| compound | symmetry | system | theory | remark | result |
|---|---|---|---|---|---|
| ordered Hf<sub>0.5</sub>Zr<sub>0.5</sub>O<sub>2</sub> | Pc, no. 7 | defect pair of C substituting for O and Sc substituting for Hf, polar orthorhombic phase, Hf and Zr in alternate (001) planes, charge +2, spin 1/2, on the O site with 1 Hf and 2 Zr at a mean 2.11 Å, about C1 symmetry, nucleus: Sc with 6 O at 2.04 to 2.17 Å and 1 C at 2.26 Å, part of the defect, 2.26 Å from the atom with the most spin | PBEsol on HSE06 geometries | transition-metal guests' couplings missed their lab check | isotropic ⁴⁵Sc hyperfine coupling a 5.07 MHz; axial ⁴⁵Sc hyperfine coupling b (A∥ = a + 2b) 12.9 MHz |
| gas-phase silylation Ir(acac)(CO)2 + Si2Cl6 → Ir(SiCl3)(CO)2 + SiCl3OC(CH3)(CHC(CH3)(O)) | - | acac: acetylacetonate | ωB97X-D3(BJ) | - | Ir-Si distance (new bond in the first product) 2.30 Å; Ir-Si Mayer bond order (new bond in the first product) 0.90; Hirshfeld charge on the Ir in the first product -0.09 e |
| ferroelectric orthorhombic hafnium oxide | - | In substituting for Hf, net spin 1 μB at charge -2 and 0 μB at charge -3 | HSE | one charge is never the lowest (negative U); the same atoms are lower as another defect; such values missed their lab check | relaxation energy (charge -2, from the geometry of charge -3) 1.52 eV; Huang Rhys factor (charge -2, from the geometry of charge -3) 73; effective phonon energy (charge -2, along the -2/-3 configuration coordinate) 18 meV; effective phonon energy (charge -3, along the -2/-3 configuration coordinate) 22 meV; emission width at 0 K (hole capture at charge -3) 0.50 eV |
| In-Ga-Zn oxide (amorphous, 5:1:3 metal atomic ratio) | - | O atom (bonded to 2 In and 1 Zn; 3.02 Å from the defect) at interstitial H (charge +1; as a hydroxyl; nearest metals Zn at 2.3 Å, Zn at 2.4 Å, Zn at 2.6 Å, In at 2.8 Å and Zn at 3.0 Å) | r²SCAN | not checked against measurements; a learned potential made the glass; without the cell's charged background, about 0.2 eV higher per unit of positive charge; with the core hole its sign may differ | initial-state O 1s binding-energy shift (relative to its element's mean in the defect-free film) -0.43 eV; initial-state O 1s binding-energy shift (relative to the same atom without the defect) 0.05 eV |
| dissociation of adsorbed cyclo[CH(O)CHCHCHCH] into adsorbed Cp and O on Pt(111) | - | - | RPBE//rev-vdW-DF2 | not checked against measurements | reaction energy (each species adsorbed separately) -0.06 eV |
| alpha-quartz silica | P3<sub>2</sub>21, no. 154 | defect pair of Mg substituting for Si and a K interstitial defect, charge 0, spin 1/2, about C1 symmetry, nucleus: O with 2 Si at 1.62 Å, 2.54 Å from the atom with the most spin | DD-PBE0 on HSE06 geometries | HSE06, which gave the structure, may spread the hole too far | isotropic ¹⁷O hyperfine coupling a -8.90 MHz; axial ¹⁷O hyperfine coupling b (A∥ = a + 2b) -6.69 MHz; quadrupole coupling eQVzz/h of ¹⁷O -5.23 MHz; net spin on the atom (in its Voronoi cell) 0.033 electrons |
| Ge–Si bond oxidation in Ge(SiH<sub>3</sub>)(OH)F-SiH<sub>3</sub> (SiGe model cluster) by aqueous HO<sub>2</sub>⁻ | - | 3 further explicit waters, etchant at 1 mol/L, multistep oxidation | ωB97M-V/SMD//B3LYP-D4 | this method missed its lab check; ωB97M-V's barriers for Ge and SiGe are far above those from measured etch rates | Gibbs energy barrier at 25 °C (largest rise from the reactants or any minimum reached first, even off the path) 54.2 kJ/mol; log10 of the Eyring rate per bond in s⁻¹ (25 °C, 1 mol/L of etchant) 3.3 |
| diamond-cubic germanium | Fd-3m, no. 227 | Mg at a substitutional site, charge -2 | PBEsol (partly with r²SCAN force constants) + T-matrix | not checked against measurements; the host's gap nearly or wholly closes in this functional; sensitive to a small gap between the defect's levels | lowest resonant phonon-scattering frequency (sharp or broad, from the scattering phase shifts) 1.7 THz |
| zincblende gallium arsenide | F-43m, no. 216 | defect pair of an As vacancy defect and a H interstitial defect, net spin 0 μB at charge +2 and 1 μB at charge +1, in a metastable form at charge +1 | HSE | one charge is never the lowest (negative U); such energies were too low in their lab check | vertical emission energy if radiative (electron capture at charge +2) 0.14 eV; vertical photoionization energy (electron release from charge +1) 1.11 eV; vertical emission energy if radiative (hole capture at charge +1) 0.24 eV; vertical photoionization energy (hole release from charge +2) 1.21 eV |
| hexagonal La2O3 | P-3m1 | Sr on La's site next to interstitial H, charge -1, spin 1/2, about Cs symmetry, nucleus: La with 7 O at 2.32 to 2.81 Å, 4.76 Å from the atom with the most spin | r²SCAN on HSE06 geometries | this charge is never the stable one | net spin on the atom (in its Voronoi cell) 0.004 electrons |
| B3 aluminum antimonide | - | H substituting for Sb, neutral, H relaxed off the site, like an interstitial beside a vacancy | r²SCAN | - | displacement of H from the lattice site 1.16 Å |
| the reaction CH3CH(CH3)OH* → CH3CH(CH3)O* + H* on Ru(0001) precovered with 9.8 O per nm² | - | 1.02 nm² cell | harmonic transition-state theory on r²SCAN+rVV10//rev-vdW-DF2 | the same calculation in rev-vdW-DF2 missed its lab check on clean surfaces' barriers; any barrier to entering the layer is left out; may be too fast, as any rise to the separated fragments isn't counted | log10 of the reaction probability per collision from the gas (300 °C, if the layer doesn't block it) -2.7 |
| beta-gallium oxide | C2/m, no. 12 | defect pair of Be substituting for Ga and F substituting for O, charge +1, spin 1/2, on the Ga site with 4 O at a mean 1.84 Å and the O site with 3 Ga at a mean 1.91 Å, about C1 symmetry, nucleus: Ga with 6 O at 1.91 to 2.13 Å, 2.13 Å from the atom with the most spin | HSE | - | quadrupole coupling eQVzz/h of ⁶⁹Ga 17.2 MHz; field-gradient asymmetry η 0.80; net spin on the atom (in its Voronoi cell) -0.006 electrons; net s spin on the atom (in its PAW sphere) -0.002 electrons; net p spin on the atom (in its PAW sphere) -0.004 electrons; net d spin on the atom (in its PAW sphere) -0.001 electrons |
| added chlorine atom in amorphous Ti<sub>35</sub>Si<sub>22</sub>N<sub>43</sub> | - | in one cell, at the most stable site, with nearby atoms Ti 2.45, Ti 2.55, Ti 2.61, Ti 2.70 Å away, without zero-point energy | r²SCAN | not checked against measurements; a site's energy may be too low, if the glass itself settled; a most stable site has a host atom moved to another place, and a lower one may have been missed; a learned potential made the glass | solution energy at the most stable site (per atom, from Cl2 gas) -1.08 eV |
| reaction of [TaO(OH)<sub>4</sub>(H<sub>2</sub>O)]⁻ with C<sub>2</sub>H<sub>6</sub>O<sub>2</sub> in water to give [Ta(C<sub>2</sub>H<sub>4</sub>O<sub>2</sub>)(OH)<sub>4</sub>]⁻ and 2 H<sub>2</sub>O | - | ligand, in any protonation state: ethylene glycol | r²SCAN-D4/SMD//B3LYP-D4 with 12 explicit outer waters | not checked against measurements, and ωB97M-V/SMD's mean absolute error on binding constants is 2.5 log units | log10 of the equilibrium constant at 25 °C 5.9 |
| molybdenum disilicide (MoSi<sub>2</sub>) | I4/mmm, no. 139 | Y substituting for Si, rich limits set by the pure elements or spontaneous vacancies, ignoring other compounds | RPBE on r²SCAN geometries | not checked against measurements; may not be converged with the cell's size | solution energy (Mo-rich, Y from bulk Y) 2.30 eV; solution energy (Si-rich, Y from bulk Y) 2.99 eV |